We ran revPBE+D3(BJ) on an Al dopant on a Ge site (Al_Ge) in tetragonal SnGeS₄ (I4₁/a, #88) (1 in 10) (remark: doubtful: it includes the strain energy of another functional's geometry) and found that its substitution energy is -0.97 eV.

We ran PBEsol on Al substituting for Ge (site 5 of 7) in SiGe7 (P3m1) (1 in 28) and found that its substitution energy is 0.31 eV.

When a N dopant on an O site (N_O) (site 1 of 5) in monoclinic K₂TaNbO₆ (C2, #5) (1 in 18) is calculated with PBEsol (remark: doubtful: the cells may differ in a second way, such as a distortion that only some of them made, so their differences needn't come from the stated change), the substitution energy is 5.15 eV.

We ran MACE-MPA-0 (machine-learned potential) on a Zn dopant on a Hg site (Zn_Hg) in tetragonal MgHgS₂ (P-4m2, #115) (1 in 8) and found that its substitution energy is -1.29 eV.

We ran PBE+D3(BJ) on a Sb dopant on a S site (Sb_S) (site 1 of 3) in trigonal Zr₂S₃Se (P3m1, #156) (1 in 12) and found that its substitution energy is 2.99 eV.

When Ga substituting for Ge in Ge3Si3N8 (P-6) (1 in 6) is calculated with MACE-MPA-0 (machine-learned potential), the substitution energy is 0.37 eV.

We ran SevenNet-l3i5 (machine-learned potential) on a S dopant on a C site (S_C) in Zr₂AlC MAX phase (P6₃/mmc, #194) (1 in 8) and found that its substitution energy is -1.08 eV.

When Sr substituting for Ca in CaCuO2 (P4/mmm) (1 in 8) is calculated with SevenNet-0 (machine-learned potential), the substitution energy is 0.32 eV.

When a Pb dopant on a Sr site (Pb_Sr) in tetragonal Sr₂HfTiO₆ (I4/m, #87) (1 in 6) is calculated with SevenNet-l3i5 (machine-learned potential), the substitution energy is 4.16 eV.

When a Zr dopant on a Hf site (Zr_Hf) in C15 HfZn₂ (1 in 8) is calculated with PBEsol, the substitution energy is -0.22 eV.

When a Ga dopant on an Al site (Ga_Al) in tetragonal PtCuAl₄ (I422, #97) (1 in 16) is calculated with PBE, the substitution energy is 0.26 eV.

When a Ti dopant on a Ca site (Ti_Ca) in trigonal CaGe₂ (P-3m1, #164) (1 in 9) is calculated with rSCAN (remark: doubtful: it includes the strain energy of another functional's geometry), the substitution energy is 1.71 eV.

When a Bi dopant on a Mo site (Bi_Mo) (site 1 of 3) in trigonal WMo₃Se₂Te₆ (P3m1, #156) (1 in 9) is calculated with PBE (remark: doubtful: it includes the strain energy of another functional's geometry), the substitution energy is 2.80 eV.

We ran PBE on a P dopant on a Se site (P_Se) (6-fold site) in a sheet of Bi₂Sb₂As₂Se₂Te₇ (1 in 4) and found that its substitution energy is 1.34 eV.

When Se substituting for I in demicheleite-(I) (BiSI) (Pnma) (1 in 8) is calculated with MACE-MPA-0+D3(BJ) (machine-learned potential), the substitution energy is 1.34 eV.

We ran MACE-MPA-0+D3(BJ) (machine-learned potential) on In substituting for Si (site 2 of 2) in HfZrSi2O8 (I-4m2) (1 in 8) and found that its substitution energy is 7.23 eV.